DFT results

L12 yttrium trialuminide (Pm-3m) / r²SCAN with the coupling to phonons / Sommerfeld coefficient γ in r2SCAN 3.16 mJ/(mol K²)
BaNb<sub>4</sub>O<sub>5</sub>F (P4/mmm) / r²SCAN with the coupling to phonons / Sommerfeld coefficient γ in r2SCAN 5.96 mJ/(mol K²)
Th<sub>2</sub>Hg (I4/mcm) / r²SCAN with the coupling to phonons / Sommerfeld coefficient γ in r2SCAN 11.76 mJ/(mol K²)
MgTiRh<sub>2</sub> (Fm-3m) / r²SCAN with the coupling to phonons / Sommerfeld coefficient γ in r2SCAN 1.33 mJ/(mol K²)
RaBaBi (I4/mmm) / r²SCAN with the coupling to phonons / Sommerfeld coefficient γ in r2SCAN 3.66 mJ/(mol K²)
ThBiPo (P4/nmm) / r²SCAN with the coupling to phonons / Sommerfeld coefficient γ in r2SCAN 3.91 mJ/(mol K²)
LaRu2CP (Cmcm) / r²SCAN with the coupling to phonons / Sommerfeld coefficient γ in r2SCAN 4.89 mJ/(mol K²)
BaCd<sub>2</sub>Ge<sub>2</sub> (I4/mmm) / r²SCAN with the coupling to phonons / Sommerfeld coefficient γ in r2SCAN 2.90 mJ/(mol K²)
Nb<sub>2</sub>CSe<sub>2</sub> (P-3m1) / r²SCAN with the coupling to phonons / Sommerfeld coefficient γ in r2SCAN 3.07 mJ/(mol K²)
CaCuH<sub>3</sub> (Pm-3m) / r²SCAN with the coupling to phonons / Sommerfeld coefficient γ in r2SCAN 0.51 mJ/(mol K²)
PtZnGe (P4<sub>2</sub>/mmc) / r²SCAN with the coupling to phonons / Sommerfeld coefficient γ in r2SCAN 5.28 mJ/(mol K²)
Tb<sub>3</sub>As<sub>2</sub>S (Immm) / r²SCAN with the coupling to phonons / Sommerfeld coefficient γ in r2SCAN 4.14 mJ/(mol K²)
CaTi<sub>2</sub>N<sub>3</sub> (Immm) / r²SCAN with the coupling to phonons / Sommerfeld coefficient γ in r2SCAN 7.67 mJ/(mol K²)
Zr<sub>3</sub>Zn (I4/mmm) / r²SCAN with the coupling to phonons / Sommerfeld coefficient γ in r2SCAN 6.37 mJ/(mol K²)
TiNb<sub>10</sub>Cu (P4mm) / r²SCAN with the coupling to phonons / Sommerfeld coefficient γ in r2SCAN 94.47 mJ/(mol K²)
IrPtP (F-43m) / r²SCAN with the coupling to phonons / Sommerfeld coefficient γ in r2SCAN 11.22 mJ/(mol K²)
TiNb<sub>4</sub>In (Cmmm) / r²SCAN with the coupling to phonons / Sommerfeld coefficient γ in r2SCAN 22.41 mJ/(mol K²)
tetragonal B2 C2 Er1 (P4/mbm, tetragonal) / r²SCAN with the coupling to phonons / Sommerfeld coefficient γ in r2SCAN 2.98 mJ/(mol K²)
Li<sub>3</sub>B<sub>2</sub> (R-3m) / r²SCAN with the coupling to phonons / Sommerfeld coefficient γ in r2SCAN 4.05 mJ/(mol K²)
YPd<sub>2</sub>Si<sub>2</sub> (I4/mmm) / r²SCAN with the coupling to phonons / Sommerfeld coefficient γ in r2SCAN 6.73 mJ/(mol K²)
La2AcIn (P4/mmm) / r²SCAN with the coupling to phonons / Sommerfeld coefficient γ in r2SCAN 59.66 mJ/(mol K²)
CuIn<sub>2</sub> (Fm-3m) / r²SCAN with the coupling to phonons / Sommerfeld coefficient γ in r2SCAN 2.98 mJ/(mol K²)
YNb4TcRu4 (R-3m) / r²SCAN with the coupling to phonons / Sommerfeld coefficient γ in r2SCAN 41.18 mJ/(mol K²)
Mg<sub>3</sub>ZrN (P3m1) / r²SCAN with the coupling to phonons / Sommerfeld coefficient γ in r2SCAN 3.38 mJ/(mol K²)